zinc-blende GaP in F-43m, Zr_Ga center, charge state +1, free-carrier scattering neglected, defect concentration 1 × 10²⁰ cm⁻³ / HSE06 (partly with r2SCAN force constants) + T-matrix and Boltzmann transport (remark: the same calculation in r2SCAN missed its lab check on dopants that give free carriers; the defect's scattering is probably a little low; from a small supercell, whose images affect the defect strongly) / mean phonon-defect scattering rate from the force-constant change alone (0.5 THz): 0.034 ns⁻¹ / mean phonon-defect scattering rate from the force-constant change alone (1 THz): 0.62 ns⁻¹ / mean phonon-defect scattering rate from the force-constant change alone (1.5 THz): 4.2 ns⁻¹ / mean phonon-defect scattering rate from the force-constant change alone (2 THz): 22 ns⁻¹ / mean phonon-defect scattering rate from the force-constant change alone (3 THz): 81 ns⁻¹